* orthorhombic NiCo3Si8 (space group No. 47): r²SCAN electronic density of states near the Fermi level (within about 0.4 eV) 0.240 states/eV per atom
* θ-Al2Cu (space group I4/mcm), neutral N interstitial, 24-atom cell: r²SCAN electronic density of states near the Fermi level (within about 0.4 eV) 0.293 states/eV per atom
* tetragonal GeSi2C2Sn (space group No. 119), point defect Bi_{Ge}, 1 out of 5: GGA-PBEsol electronic density of states near the Fermi level (within about 0.4 eV) 0.174 states/eV per atom
* B2 FeCo: r²SCAN (remark: doubtful: the average over energy may be far from the value at the Fermi level itself, and can even change the other way) electronic density of states near the Fermi level (within about 0.4 eV) 0.366 states/eV per atom, spin polarization near EF -28.00 %
* trigonal Zn2CaSb2 (space group No. 164), point defect Ag_{Ca}, 1 out of 6: GGA-PBE electronic density of states near the Fermi level (within about 0.4 eV) 0.137 states/eV per atom
* tetragonal Cu2NF (space group No. 115), point defect O_{F}, doped with 25% oxygen: LDA electronic density of states near the Fermi level (within about 0.4 eV) 0.369 states/eV per atom
* rhombohedral HgAc4LiGe2 (space group No. 166), point defect Ba_{Ac} (8-fold site), doped with 25% barium: WC electronic density of states near the Fermi level (within about 0.4 eV) 0.807 states/eV per atom
* trigonal Zr2TiN3 (space group No. 164), neutral point defect V_{Ti}, supercell size: 24 atoms: optB88-vdW electronic density of states near the Fermi level (within about 0.4 eV) 0.328 states/eV per atom
* trigonal MoWTaP3 (space group No. 156): GGA-PBE electronic density of states near the Fermi level (within about 0.4 eV) 0.401 states/eV per atom
* monoclinic MoW3 (space group No. 10), neutral point defect V_{Mo}, supercell size: 32 atoms: GGA-PBE electronic density of states near the Fermi level (within about 0.4 eV) 0.527 states/eV per atom
* trigonal TaSiC2 (space group No. 156), point defect In_{Si} (site 2 of 3), 1 out of 12: BLYP electronic density of states near the Fermi level (within about 0.4 eV) 0.226 states/eV per atom
* VMoC (space group I-4m2): GGA-PBEsol electronic density of states near the Fermi level (within about 0.4 eV) 0.726 states/eV per atom